{"formula": "Ba3AlAs3", "sg": "Cmce", "xc": "r2SCAN+rVV10", "formation energy [eV per atom]": -1.3}
{"formula": "Zr8C2N3(11-1) surface", "sg": "C2/m, no. 12", "xc": "r2SCAN", "surface energy [J/m²]": 2.1}
{"formula": "Sc2O2(SO3)", "sg": "P21/c", "xc": "r2SCAN", "bulk modulus [GPa]": 98}
{"formula": "ordered Cd0.25Zn0.75GeN2", "sg": "P1, no. 1", "xc": "r2SCAN+rVV10", "shear modulus [GPa]": 94, "Young's modulus [GPa]": 241}
{"formula": "Y-Ni-Al compound Y3Ni5Al19", "sg": "Cmcm, no. 63", "xc": "r2SCAN", "net magnetic moment [μB per atom]": 0.0}
{"formula": "Ba-Y-Mg compound Ba3YMg4", "sg": "P4/mmm, no. 123", "case": "(103) surface plane", "xc": "r2SCAN", "surface energy [J/m²]": 0.6}
{"formula": "Ni2CrS4", "sg": "Imma", "xc": "r2SCAN", "largest atomic moment [μB]": 2.56, "magnetisation [T]": 0.22, "size of the spin polarisation at Fermi level [%]": 71}
{"formula": "Ba-Au-Zn compound Ba3Au3Zn", "sg": "Imm2, no. 44", "case": "neutral Zn vacancy, under zinc-rich conditions", "xc": "r2SCAN", "formation energy [eV]": 0.4}
{"formula": "CsSn4O8", "sg": "I4/m", "xc": "r2SCAN", "density [g/cm³]": 6.39, "energy above competing phases [meV/atom]": 40, "cohesive energy [eV/atom]": 4.58, "states at Fermi level [per eV per atom]": 0.09}
{"formula": "actinium aluminum oxide (AcAlO3)", "sg": "Pm-3m, no. 221", "xc": "r2SCAN+rVV10", "bulk modulus [GPa]": 208}
{"formula": "Ag2HgGeSe4(100) surface", "sg": "I-42m, no. 121", "xc": "r2SCAN", "remark": "on the second side of (100), next to Se", "barrier to splitting gaseous H2 in r2SCAN [eV]": 0.547, "transition-state energy for splitting H2 in r2SCAN [eV]": 0.55, "energy of H2's fragments side by side in r2SCAN [eV]": 0.17}
{"formula": "Ir-Cu compound IrCu", "sg": "R-3m, no. 166", "xc": "r2SCAN", "volume [Å³ per atom]": 13}
{"formula": "lanthanum silver zirconium oxide (La7Ag8ZrO16)", "sg": "Cm, no. 8", "xc": "r2SCAN", "remark": "the magnetic order is undecided", "net magnetic moment [μB per atom]": 0.0}
{"formula": "sodium platinum selenide (NaPt2Se3)", "sg": "P63mc, no. 186", "xc": "r2SCAN with spin-orbit coupling", "spin splitting at the conduction edge in r2SCAN [meV]": 0.000, "linear coefficient of the conduction edge's spin splitting in r2SCAN [eV Å]": 0.07, "share of Rashba's pattern in the conduction edge's spins in r2SCAN [%]": 61, "share of the conduction edge's spins on one axis in r2SCAN [%]": 99, "overall share of the conduction edge's spins on one axis in r2SCAN [%]": 50, "valley splitting of the valence edge in r2SCAN [meV]": 0.000}
{"formula": "beryllium tin phosphide (BeSnP2)", "sg": "I-42d, no. 122", "xc": "HSE06", "theoretical band gap [eV]": 1.6}
{"formula": "lithium magnesium gallium oxide (LiMg6GaO8)", "sg": "Fm-3m, no. 225", "case": "elements: metals", "xc": "r2SCAN", "energy of the cheapest swap of two unlike atoms [eV]": 0.42}